Relaxed structures from a DFT study of CHCN adsorbed on Al/Cu-terminated θ-CuAl2(101)

They can include metastable forms and reference structures, such as a clean host or a free molecule. Learned potentials proposed many of the starting structures, and made any amorphous part.

A slab (Al48C2Cu24HN), relaxed in rev-vdW-DF2 with the first 30 atoms held:
76
Lattice="12.0884 0 0 -3.0221 11.6434 0 0 0 22.5" pbc="T T F"
Al 3.979 2.763 6
Al 10.023 2.763 6
Al 0.957 6.644 6
Al 7.001 6.644 6
Al -2.065 10.525 6
Al 3.979 10.525 6
Cu 0 1.254 6.348
Cu 6.044 1.254 6.348
Cu 3.022 5.135 6.348
Cu 9.066 5.135 6.348
Cu 0 9.016 6.348
Cu 6.044 9.016 6.348
Al 0.957 3.626 6.696
Al 7.001 3.626 6.696
Al 3.979 7.507 6.696
Al 10.023 7.507 6.696
Al 0.957 11.388 6.696
Al 7.001 11.388 6.696
Al 2.065 1.235 7.896
Al 8.11 1.235 7.896
Al -0.957 5.116 7.896
Al 5.088 5.116 7.896
Al 2.065 8.997 7.896
Al 8.11 8.997 7.896
Cu 3.022 3.607 8.244
Cu 9.066 3.607 8.244
Cu 0 7.488 8.244
Cu 6.044 7.488 8.244
Cu 3.022 11.369 8.244
Cu 9.066 11.369 8.244
Al 5.041 2.076 8.595
Al 11.124 2.088 8.598
Al 2.061 5.977 8.589
Al 8.084 5.959 8.588
Al 5.09 9.831 8.615
Al -0.966 9.851 8.582
Al 0.968 3.602 9.735
Al 10.035 7.447 9.734
Al 6.998 3.562 9.752
Al 4.007 7.439 9.764
Al 0.957 11.338 9.806
Al 7.017 11.337 9.77
Cu 9.032 2.049 10.129
Cu -0.009 5.925 10.134
Cu 6.036 5.922 10.144
Cu 3.029 9.798 10.14
Cu 2.982 2.053 10.207
Cu 9.048 9.83 10.186
Al 0.977 0.509 10.441
Al 7.028 0.473 10.507
Al 3.981 4.37 10.527
Al 10.01 4.41 10.49
Al 1.05 8.199 10.476
Al 6.996 8.285 10.54
Al -0.935 9.682 11.533
Al 5.072 1.99 11.608
Al 11.05 2.031 11.597
Al 2.016 5.845 11.697
Al 8.053 5.888 11.67
Al 5.103 9.776 11.705
Cu 9.098 0.422 12.017
Cu -0.013 4.337 12.016
Cu 6.081 4.297 12.034
Cu 3.092 8.169 12.038
Cu 9.08 8.189 11.992
Cu 3.076 0.363 12.12
Al 1.57 2.535 12.324
Al 7.727 2.51 12.346
Al -1.361 6.424 12.343
Al 4.703 6.372 12.349
Al 1.72 10.228 12.343
Al 7.949 10.518 12.476
C 1.989 1.147 13.736
C 0.939 0.296 13.904
N 9.053 11.216 13.865
H 2.585 1.413 14.615

A slab (Al48C2Cu24HN), relaxed in rev-vdW-DF2 with the first 30 atoms held:
76
Lattice="12.0884 0 0 -3.0221 11.6434 0 0 0 22.5" pbc="T T F"
Al 3.979 2.763 6
Al 10.023 2.763 6
Al 0.957 6.644 6
Al 7.001 6.644 6
Al -2.065 10.525 6
Al 3.979 10.525 6
Cu 0 1.254 6.348
Cu 6.044 1.254 6.348
Cu 3.022 5.135 6.348
Cu 9.066 5.135 6.348
Cu 0 9.016 6.348
Cu 6.044 9.016 6.348
Al 0.957 3.626 6.696
Al 7.001 3.626 6.696
Al 3.979 7.507 6.696
Al 10.023 7.507 6.696
Al 0.957 11.388 6.696
Al 7.001 11.388 6.696
Al 2.065 1.235 7.896
Al 8.11 1.235 7.896
Al -0.957 5.116 7.896
Al 5.088 5.116 7.896
Al 2.065 8.997 7.896
Al 8.11 8.997 7.896
Cu 3.022 3.607 8.244
Cu 9.066 3.607 8.244
Cu 0 7.488 8.244
Cu 6.044 7.488 8.244
Cu 3.022 11.369 8.244
Cu 9.066 11.369 8.244
Al 5.086 2.094 8.594
Al 11.09 2.069 8.596
Al 2.027 5.952 8.576
Al 8.094 5.973 8.592
Al -0.929 9.842 8.61
Al 5.047 9.835 8.616
Al 0.95 3.579 9.737
Al 7.021 3.596 9.742
Al 3.964 7.441 9.695
Al 10.032 7.454 9.762
Al 6.989 11.314 9.799
Al 0.979 11.371 9.757
Cu 3.006 2.079 10.127
Cu -0.037 5.92 10.143
Cu 6.029 5.944 10.139
Cu 9.087 9.804 10.09
Cu 9.053 2.011 10.195
Cu 3.021 9.857 10.255
Al 0.994 0.565 10.427
Al 6.991 0.54 10.463
Al 3.98 4.41 10.498
Al 9.993 4.394 10.514
Al 0.906 8.288 10.519
Al 7.03 8.315 10.544
Al 5.032 2.025 11.679
Al 11.102 2.016 11.68
Al 1.982 5.832 11.664
Al 8.067 5.936 11.658
Al 5.063 9.558 11.735
Al -0.965 9.836 11.735
Cu 2.936 8.106 11.936
Cu 2.998 0.505 12.003
Cu -0.021 4.306 12.031
Cu 6.047 4.353 12.024
Cu 9.125 8.273 12.037
Cu 9.128 0.454 12.176
Al 1.735 2.64 12.348
Al 7.712 2.599 12.292
Al -1.357 6.436 12.344
Al 4.705 6.483 12.315
Al 8.362 10.835 12.273
Al 1.732 10.52 12.394
C 5.298 10.72 13.434
C 4.001 10.88 13.806
N 2.808 10.967 13.904
H 5.974 10.297 14.184
